DFT results

MgZn5O6 [C222], +3% axial strain along [001] at fixed cross-section by rigid-ion Morse (force field) => E_strain 5.425 meV per atom, uniaxial stress (tension positive) 4.830 GPa